PBEsol+U gives a sheet of NiO8Cl2 (+1% biaxial strain in its plane) an ionization potential (IP) of 8.33 eV.